Simulation summary

[r2SCAN] CaMgAl (Pmmn): unscreened plasma energy of free electrons = 4.18 eV, least unscreened plasma energy over polarisations = 1.64 eV, lowest plasmon = 11.34 eV, plasmonic quality −ε1/ε2 at 633 nm = 1.0, sunlight absorbed by an opaque piece = 34 %, daylight through a 10 nm film = 33 %
[r2SCAN+U] CuRu₂O₆ (P4₂/mnm): states at the Fermi level per eV per atom of its element (Cu 3d) = 0.17, states at the Fermi level per eV per atom of its element (Ru 4d) = 0.62, states at the Fermi level per eV per atom of its element (O 2p) = 0.24
[r2SCAN] TiV₄Fe₅ (P4/mmm): interband ε2 (3 eV) = 23, interband ε2 (5 eV) = 9.5
[r2SCAN] Sr₂CuGe (P2₁/m): states at the Fermi level per eV per atom of its element (Sr 4d) = 0.40, states at the Fermi level per eV per atom of its element (Cu 3d) = 0.058, states at the Fermi level per eV per atom of its element (Ge 4s) = 0.019, states at the Fermi level per eV per atom of its element (Ge 4p) = 0.42
[r2SCAN+rVV10] C₁₈H₂₆N₄O₁₂Zn (P1̄): bulk over shear modulus = 2.77, longitudinal sound speed = 4.55 km/s, transverse sound speed = 2.25 km/s, mean sound speed = 2.52 km/s, Debye temperature = 370 K, minimum lattice thermal conductivity = 1.2 W/(m K)
[r2SCAN] Mg5Au (P-62m): interband ε2 (3 eV) = 5.1, interband ε2 (5 eV) = 1.5
[r2SCAN] Ti₂Mn₂C₃ (C2/m): net magnetic moment = 0.00 μB/atom
[r2SCAN+U] MnCmGeO5 (P-1): net moment = 3 μB per formula unit, magnetisation = 0.35 T